Calculated properties

Crystal, Symmetry, lab value, Method, G [GPa], E [GPa], Poisson ratio, Density [g/cm^3], Bulk modulus [GPa], Elastic anisotropy index Aᵁ
Sb₁₁S₁₈, "P1, No. 1", -, r²SCAN+rVV10, 11.4, 28.3, 0.24, 4.32, 16.0, 2.9
barium copper arsenide Ba₂CuAs₂, "C2/m, No. 12", -, r²SCAN+rVV10, 30.7, 76.5, 0.24, 5.84, 49.8, 0.24
silver cobalt chromium selenide AgCoCr₄Se₈, "F-43m, No. 216", -, r2SCAN meta-GGA, 22.7, 61.8, 0.36, 5.68, 73.7, 0.04
Ir2ZrSn, P63/mmc, -, r2SCAN meta-GGA, 64.4, 175, 0.36, 13.5, 201, 0.09
Cr2AsP, Pmmn, -, r2SCAN meta-GGA, 66.1, 164, 0.24, 5.59, 105, 1.0
intermetallic Zr₄In, "Imma, No. 74", -, r2SCAN meta-GGA, 34.1, 91.4, 0.34, 7.09, 95.6, 0.56
NaGaCr2O8, C2/m, -, r2SCAN meta-GGA, 30.5, 74.6, 0.22, 3.43, 36.8, 1.6
MgIr2Zn3Si2, P3m1, -, r2SCAN meta-GGA, 73.8, 191, 0.29, 9.11, 146, 0.45
strontium magnesium silver germanide SrMgAgGe₂, "I-4m2, No. 119", -, r2SCAN meta-GGA, 40.8, 99.6, 0.22, 5.48, 59.3, 0.15
intermetallic SrPd₂Au₄, "I4/mmm, No. 139", -, r2SCAN meta-GGA, 33.5, 91.8, 0.37, 13.5, 116, 1.0
SrIr2CuGa4, R-3m, -, r2SCAN meta-GGA, 32.9, 87.7, 0.34, 9.42, 81.7, 4.7
trigonal LaF₃, -, "shear modulus 46 GPa, Young's modulus 120 GPa, Poisson's ratio 0.32, density 5.99 g/cm³, bulk modulus 100 GPa", r2SCAN meta-GGA, 44.2, 117, 0.33, 5.94, 113, 0.56